First-principles data

adsorbate-free monoclinic HfO2(-111), one impact of a neutral 50 eV Ne atom, 0 K slab, normal-incidence trajectory whose line lies 0.80 Å from O 1.2 Å under the top and 1.59 Å from Hf 1.2 Å under the top by r2SCAN molecular dynamics (remark: one trajectory, not a mean) → maximum depth d_max of Ne below the topmost host atom (negative above it) 3.45 Å, projectile–Hf distance of closest approach 1.58 Å, projectile–O distance of closest approach 1.27 Å, largest recoil energy imparted to any one oxygen atom of the target 18.07 eV, largest recoil energy imparted to any one hafnium atom of the target 1.54 eV